First-principles data

Calculations on V6W3Mo (space group P21/m) with DFT-r2SCAN yield a DOS at the Fermi level of 0.87 per eV per atom.
With DFT-r2SCAN, we obtain for Ca$_{2}$Sc$_{2}$Ge$_{2}$O (space group I4/mmm, #139) an imaginary dielectric function ε$_{2}$ (interband only) at 3 eV of 11 and an imaginary dielectric function ε$_{2}$ (interband only) at 5 eV of 6.3.
Calculations on Sc4NiRh2Ga (space group R-3m) with DFT-r2SCAN yield an intensity reflection coefficient at 450 nm of 33 %, an intensity reflection coefficient at 550 nm of 31 %, an intensity reflection coefficient at 633 nm of 40 % and an intensity reflection coefficient at 650 nm of 44 %.
With DFT-HSE06, we obtain for Cd$_{5}$V$_{3}$O(PO$_{4}$)$_{6}$ (space group C2/c, #15) a computed E$_{gap}$ of 3.2 eV.
With DFT-r2SCAN, we obtain for CaMoRuP$_{2}$ (space group I$\bar{4}$m2, #119) an atomic volume of 17 Å3/atom.
With DFT-r2SCAN, we obtain for SrPdAl (space group Pnma, #62) a principal EFG component V$_{zz}$ at the Sr site of 2.86 ×10²¹ V/m², a quadrupole asymmetry parameter for strontium of 0.16, an absolute value of the nuclear quadrupole coupling constant of strontium of 21.1 MHz, a highest ν$_{NQR}$(Sr) of 3.51 MHz, a principal EFG component V$_{zz}$ at the Pd site of 7.77 ×10²¹ V/m² and a quadrupole asymmetry parameter for palladium of 0.44.
With DFT-r2SCAN, we obtain for Sr$_{3}$BiGaO$_{6}$ (space group P2$_{1}$/c, #14) a ratio of bulk modulus to shear modulus of 1.65, a longitudinal sound velocity of 4.90 km s⁻¹, a transverse wave speed c$_{T}$ of 2.84 km s⁻¹, an average speed of sound of 3.15 km s⁻¹, a characteristic Debye temperature Θ of 377 K and a minimum lattice thermal conductivity of 0.95 W/m·K.
Calculations on YNi$_{5}$Sb$_{3}$ (space group Cmcm, #63) with DFT-r2SCAN yield a resistivity × MFP, worst axis of 30.0 ×10⁻¹⁶ Ω m².
Calculations on TaRu$_{2}$Zn (space group P4/mmm, #123) with DFT-r2SCAN yield an E$_{form}$ of -0.3 eV/atom.
Calculations on Tl(NH3)2Br (space group C2/c) with r2SCAN+rVV10 yield a mean atoms-in-molecules (AIM) basin volume for Tl of 34.8 Å³, a mean atoms-in-molecules (AIM) basin volume for N of 17.4 Å³, a mean atoms-in-molecules (AIM) basin volume for H of 4.1 Å³ and a mean atoms-in-molecules (AIM) basin volume for Br of 39.7 Å³.
Calculations on LaAgSe$_{2}$ (space group Pm, #6) with DFT-HSE06 yield a computed smallest valence-to-conduction band separation at the same k-point of 1.35 eV and a computed band gap including spin-orbit coupling of 0.58 eV.
With DFT-r2SCAN, we obtain for YCuSnS3 (space group #63) a ⟨q$_{Bader}$⟩(Y) of 1.98 e, a ⟨q$_{Bader}$⟩(Cu) of 0.40 e, a ⟨q$_{Bader}$⟩(Sn) of 1.16 e and a ⟨q$_{Bader}$⟩(S) of -1.18 e.
With r2SCAN+rVV10 shifted to the HSE06 gap, we obtain for AgNpBr$_{6}$ (space group C2/m, #12) a refractive index at 589 nm at 54° to the c axis of 1.66, a RI at 589 nm (vibration direction 31° from a) of 2.19 and an index of refraction along b at a wavelength of 589 nm of 2.21.
Calculations on U3Ni4Si4 (space group Immm) with DFT-r2SCAN yield a ⟨q$_{Bader}$⟩(U) of 1.54 e, a ⟨q$_{Bader}$⟩(Ni) of -0.74 e and a ⟨q$_{Bader}$⟩(Si) of -0.41 e.
With DFT-r2SCAN, we obtain for La$_{3}$Ni$_{2}$Rh$_{4}$ (space group P$\bar{1}$, #2) a resistivity × MFP, worst axis of 26.5 ×10⁻¹⁶ Ω m².
Calculations on GeAs$_{4}$Se$_{8}$ (space group F$\bar{4}$3m, #216) with r2SCAN+rVV10 yield a mean atoms-in-molecules (AIM) basin volume for Ge of 16.5 Å³, a mean atoms-in-molecules (AIM) basin volume for As of 17.6 Å³ and a mean atoms-in-molecules (AIM) basin volume for Se of 30.4 Å³.
Calculations on La2Au4ZnBi (space group P-3m1) with DFT-r2SCAN (remark: metallic, and in good metals electrons carry most of the heat) yield a ratio of bulk modulus to shear modulus of 4.20, a longitudinal sound velocity of 3.03 km s⁻¹, a transverse wave speed c$_{T}$ of 1.29 km s⁻¹, an average speed of sound of 1.45 km s⁻¹, a characteristic Debye temperature Θ of 150 K and a minimum lattice thermal conductivity of 0.37 W/m·K.
With r2SCAN+rVV10, we obtain for C$_{12}$H$_{11}$Cl$_{2}$N$_{5}$O$_{2}$ (space group P$\bar{1}$, #2) a computed smallest valence-to-conduction band separation at the same k-point of 3.14 eV.
With DFT-r2SCAN, we obtain for BaZnSn$_{3}$ (space group I4mm, #107) a DOS at the Fermi level of 0.35 per eV per atom.
Calculations on YZr2 (space group Cmcm) with DFT-r2SCAN yield a DOS at the Fermi level of 1.09 per eV per atom.
Calculations on PuNb2O8 (space group #12) with DFT-r2SCAN yield an atomic volume of 13 Å3/atom.
Calculations on MnS$_{3}$O$_{9}$ (space group Cc, #9) with r2SCAN+U yield a mean Mn spin moment together with the spin it induces in its surroundings of 5 Bohr magnetons.
With r2SCAN+rVV10, we obtain for Ba$_{2}$MnSe$_{3}$ (space group Cmcm, #63) a Ba 5p orbital occupancy per atom of 6.0, an occupied Ba 5p band centre relative to the VBM of -12.40 eV, a Mn 3d orbital occupancy per atom of 5.4, an occupied Mn 3d band centre relative to the VBM of -2.48 eV, a Se 4p orbital occupancy per atom of 5.3 and an occupied Se 4p band centre relative to the VBM of -1.62 eV.
Calculations on Rb$_{2}$MgHf$_{2}$O$_{6}$ (space group R$\bar{3}$, #148) with DFT-r2SCAN yield a minimum Hf–O interatomic distance of 2.06 Å, a minimum Mg–O interatomic distance of 2.15 Å and a minimum Rb–O interatomic distance of 2.86 Å.